DFT results

compound; space group; system; functional; remark; result
α-cristobalite SiO₂(101) surface with 4.9 single silanol groups/nm²; -; reaction O-H* + SiH3Cl → O-SiH3* + HCl (first ligand exchange), lateral cell size 1.63 nm²; r2SCAN+rVV10; -; "ZPE(TS) − ZPE(adsorbed reactants) 0.03 eV; zero-point energy of the transition state relative to that of the isolated reactants 0.06 eV; zero-point vibrational energy (ZPVE) correction to the adsorption energy prior to reaction 0.03 eV; change in zero-point energy from isolated reactants to isolated products -0.10 eV"
amorphous mixed oxide of indium, gallium and zinc in the atomic proportions 4:1:1; -; "In atom (bonded to 5 O; 3.21 Å from the defect) at an O vacancy holding one H (charge -1; as H on metal; the missing O was bonded to 1 In and 2 Ga; nearest metals Ga at 1.6 Å, In at 1.7 Å, Ga at 2.1 Å, In at 3.5 Å and In at 3.6 Å)"; r2SCAN; "not checked against measurements; a learned potential made the glass; it may ionize in a larger cell; metals trap two of the electrons, and in HSE06 such forms are almost never as stable as charge +1; without the cell's charged background, about 0.2 eV higher per unit of positive charge; with the core hole its sign may differ"; "In 1s binding energy shift without final-state effects, relative to the In average in the defect-free film 0.06 eV; In 1s binding energy shift in the initial-state approximation, relative to the same atom without the defect 0.08 eV"
In-Ga-O in the amorphous phase (In:Ga at. ratio 1:2); -; "In atom (bonded to 5 O; 2.86 Å from the defect) at interstitial H (charge +1; as a hydroxyl; nearest metals Ga at 2.2 Å, Ga at 2.4 Å, Ga at 2.5 Å, In at 2.9 Å and Ga at 3.3 Å)"; LAK on r2SCAN geometries; "such values missed their lab check, which had only other elements; a learned potential made the glass"; quadrupole coupling constant C_Q of ¹¹⁵In 131 MHz
orthorhombic HfO₂; Pca2₁, orthorhombic; defect pair of an Y dopant on a Hf site and the H interstitial (Y_{Hf}–Hᵢ), charge -1, spin 1/2, about C1 symmetry, nucleus: Y with 7 O at 2.19 to 2.36 Å and 1 H at 2.39 Å, part of the defect, 2.39 Å from the atom with the most spin; r2SCAN on HSE06 geometries; "this charge is never the stable one; the electron may be partly the host's own; the isotropic part lacks core polarization"; "⁸⁹Y Fermi contact coupling a_iso 5.34 MHz; ⁸⁹Y dipolar hyperfine coupling constant T (A∥ = A_iso + 2T) 0.07 MHz"
Nb2N; P-31m; Au migration by the interstitial mechanism; r2SCAN; -; "QB(Au, TS) from Bader charge analysis -1.05 e; μ(Au) at the transition state 0 μB; V_rel (saddle point) 20.1 Å3; closest Au-Nb contact in the saddle-point configuration 2.35 angstrom; closest Au-N contact in the saddle-point configuration 2.76 angstrom"
pristine NiAl(110); -; "surface Al atom (bonded to 6 Ni and 3 Al, and to Cl of the adsorbate; 0.1 Å above the adsorbate-free surface's top heavy atom) beside intact adsorbed WOCl4, at a coverage of 1.08/nm²"; PBEsol ΔSCF on r2SCAN+rVV10 geometries; "its lab check passed, but had no case like this; partly dissociated, with a bond stretched by over 18%; its calibration, in a metal, may not carry over"; Al 2p3/2 core-level binding energy relative to EF (calibrated against one experimental peak) 72.88 eV
amorphous In₂O₃ network; -; reaction In-O + NH3 → In-NH2 + H-O of one molecule with one In-O bond, at one representative 2.15 Å In–O bond, attacked In coordinated by 5 O, leaving O by 4 In at 99°, 102° and 107° to that bond; PBE0-D3(BJ) on r2SCAN+rVV10 geometries; "a learned potential made the glass; the attacked bond doesn't fully break"; "calculated zone-centre energy gap of the cell at the reaction's saddle point 2.45 eV; calculated Γ-point band gap of the product supercell 2.82 eV"
a-SiO₂ with OH:Si = 1:6 (Si₃₆O₇₅H₆ cell); -; reaction Si-OH + H2S → Si-SH + H2O of one molecule with one Si-OH bond, at one 1.61 Å bond picked as typical, with the attacked Si bonded to 4 O, and the leaving O to 1 H and 1 Si at an angle of 117° to the bond, in the product; r2SCAN+rVV10; the glass is a bond-switching model; separation between the Si under attack and the incoming molecule's S 2.11 angstrom
amorphous form of InGaZnO₄; -; "O atom (bonded to 2 In and 1 Ga; to 2 In, 1 Ga and 1 Zn without the defect; 2.52 Å from the defect) at an O vacancy with one H 4.1 Å away (charge -1; as H on metal; the missing O was bonded to 2 Ga and 1 Zn; the metals nearest to the vacant site are In at 2.0 Å, In at 2.1 Å, In at 2.4 Å, Ga at 2.8 Å and Ga at 3.5 Å)"; HSE06 on r2SCAN geometries; "such values missed their lab check; a learned potential made the glass; it may ionize in a larger cell; metals trap two of the electrons, and in HSE06 such forms are almost never as stable as charge +1"; ¹⁷O quadrupole coupling constant (C_Q) 5.72 MHz
AlN; -; defect pair of a Be dopant on an Al site and the N vacancy (Be_{Al}–V_{N}), spin magnetic moments of 0 and 1 μB in charge states +2 and +1, respectively; r2SCAN; -; "mass-weighted structural difference ΔQ = (Σ mi ΔR_i²)^½ between charge states +2 and +1 3.02 amu^½ Å; largest atom displacement on changing charge state, +2/+1 0.40 angstrom"
Ge(110), with one H on each top Ge atom; -; etch step (*Ge)(*GeH)2GeBr + HF(g) → (*Ge)(*GeH)GeBrF + *GeH2 (HF breaking the Ge-Ge chain bond), 1.36 nm² cell; transition-state theory on RPBE//r2SCAN+rVV10; r2SCAN+rVV10 missed its lab check on barriers; "base-10 logarithm of the reaction rate in s⁻¹ per unoccupied site, starting from the gaseous reactant at 1 Torr and 25 °C -36.5; base-10 logarithm of the reaction rate in s⁻¹ per unoccupied site, starting from the gaseous reactant at 1 Torr and 250 °C -19.5; base-10 logarithm of the reaction rate in s⁻¹ per unoccupied site, starting from the gaseous reactant at 1 Torr and 600 °C -10.3"
monoclinic Al₇ScN₈; Cm, monoclinic; Pd dopant on a Sc site (Pd_{Sc}), alloy with ordered site occupancies; r2SCAN with HSE06 band edges; "less sure for a partly filled d or f shell; the host's gap may be too narrow"; "E(2+/1+) - E_VBM 0.83 eV; E_CBM - E(2+/1+) 4.51 eV; E(1+/0) - E_VBM 1.64 eV; E_CBM - E(1+/0) 3.71 eV; E(0/1-) - E_VBM 3.01 eV; E_CBM - E(0/1-) 2.33 eV"
shorted capacitor of wurtzite Al0.67Sc0.33N (0001) on Pt(111) and under Ti(0001); -; 8 cation planes thick, ordered alloy with zigzag chains of the rarer cation, fcc Pt and hcp Ti strained to fit the film, single domain, polarized away from the top interface; TASK on r2SCAN+rVV10 geometries; "the same calculation in HSE06 missed its lab check; an electrode reconstructed; an interface reacted"; "electron Schottky barrier height with polarization pointing away from the interface 1.40 eV; n-type Schottky barrier with polarisation pointing towards the interface 2.77 eV; hole Schottky barrier height with polarization pointing away from the interface 2.73 eV; Schottky barrier for holes ΦBp (P toward the contact) 1.36 eV"
Ni in place of one Ti atom 4.5 Å below the Si-terminated C49-TiSi2(021) surface; -; axes a < c < b, Ni relaxes off the site; r2SCAN+rVV10 on rescaled rev-vdW-DF2 geometries; "the same calculation in rev-vdW-DF2 missed its lab check on pure metals; the real surface would probably be partly covered by its own adatoms"; formation energy of substitutional Ni with respect to elemental solid Ti and ferromagnetic bulk Ni 2.71 eV
bare Rh(111) facet; -; "reaction OMe* → H2C=O* + H* (ligand's decomposition on a metal; following MeOH → OMe* + H), lateral cell area of 0.99 nm²"; transition-state theory on RPBE//r2SCAN+rVV10; "its electronic state is in doubt; r2SCAN+rVV10's magnetism here may be an artefact"; "log10[k(100 °C)/s⁻¹] 5.1; log10[k(200 °C)/s⁻¹] 6.7; log10[k(300 °C)/s⁻¹] 7.7; log10[k(400 °C)/s⁻¹] 8.5"
hydroxylated h-La₂O₃(0001) with 10.0 OH/nm²; -; "reaction O-La(iPrCp)2* + H2O → O-La(iPrCp)(OH)* + iPrCpH (co-reactant's ligand exchange; following O-H* + La(iPrCp)3 → O-La(iPrCp)2* + iPrCpH; the grafted La is bonded to one O and two OH of the surface), lateral cell area of 1.20 nm²"; RPBE//r2SCAN+rVV10; "r2SCAN+rVV10 missed its lab check on barriers; the barrier may be largely the molecule's release from another site"; "barrier height referenced to the adsorbed state 0.58 eV; transition-state energy relative to the separated reactants 0.41 eV; Eb,rev referenced to the adsorbed products 0.28 eV"